DFT results

Ba4O12Re2Ru (space group No. 166) was studied in r2SCAN, where its electron DOS effective mass equals 3.7 m₀, its conduction-band effective DOS at room temperature equals 1.8e+20 cm^-3, its spacing of the two lowest CBs equals 0.16 eV, its hole effective mass equals 1.9 m₀, its valence-band density-of-states effective mass equals 13 m₀ and its effective density of states in the valence band at room temperature equals 1.1e+21 cm^-3. Nb2O7Sn2 (space group No. 12) was studied in r2SCAN, where its electron DOS effective mass equals 2.3 m₀, its conduction-band effective DOS at room temperature equals 9e+19 cm^-3, its spacing of the two lowest CBs equals 0.08 eV, its hole effective mass equals 0.80 m₀, its valence-band density-of-states effective mass equals 1.2 m₀ and its effective density of states in the valence band at room temperature equals 3.4e+19 cm^-3. Within r2SCAN+rVV10, CsI4PdRb (space group No. 47) is found to have an electron DOS effective mass of 1.1 m₀, a conduction-band effective DOS at room temperature of 3.1e+19 cm^-3, a spacing of the two lowest CBs of 3.72 eV, a hole effective mass of 1.0 m₀, a valence-band density-of-states effective mass of 1.4 m₀ and an effective density of states in the valence band at room temperature of 4.3e+19 cm^-3. Sb2O5 (antimonic oxide) (space group No. 15) was studied in r2SCAN, where its electron DOS effective mass equals 0.26 m₀, its conduction-band effective DOS at room temperature equals 3.3e+18 cm^-3, its spacing of the two lowest CBs equals 3.57 eV, its hole effective mass equals 3.8 m₀, its valence-band density-of-states effective mass equals 6.0 m₀ and its effective density of states in the valence band at room temperature equals 3.7e+20 cm^-3. Br6CdLiSc (space group No. 163) was studied in r2SCAN+rVV10, where its electron DOS effective mass equals 12 m₀, its conduction-band effective DOS at room temperature equals 1e+21 cm^-3, its spacing of the two lowest CBs equals 0.00 eV, its hole effective mass equals 2.4 m₀, its valence-band density-of-states effective mass equals 3.2 m₀ and its effective density of states in the valence band at room temperature equals 1.4e+20 cm^-3. CuGa2O10Se3 (space group No. 53) was studied in r2SCAN, where its electron DOS effective mass equals 9.0 m₀, its conduction-band effective DOS at room temperature equals 6.8e+20 cm^-3, its CB1–CB2 separation within the CBM spin channel equals 0.05 eV, its hole effective mass equals 4.4 m₀, its valence-band density-of-states effective mass equals 6.1 m₀ and its effective density of states in the valence band at room temperature equals 3.8e+20 cm^-3. Within r2SCAN+rVV10, Pb3Bi2S6 (space group C2/m) is found to have an electron DOS effective mass of 0.44 m₀, a conduction-band effective DOS at room temperature of 7.3e+18 cm^-3, a spacing of the two lowest CBs of 0.36 eV, a hole effective mass of 0.64 m₀, a valence-band density-of-states effective mass of 0.72 m₀ and an effective density of states in the valence band at room temperature of 1.5e+19 cm^-3. Ag3F6Rh (space group No. 14) was studied in r2SCAN, where its electron DOS effective mass equals 0.52 m₀, its conduction-band effective DOS at room temperature equals 9.5e+18 cm^-3, its spacing of the two lowest CBs equals 0.64 eV, its hole effective mass equals 6.6 m₀, its valence-band density-of-states effective mass equals 5.8 m₀ and its effective density of states in the valence band at room temperature equals 3.5e+20 cm^-3.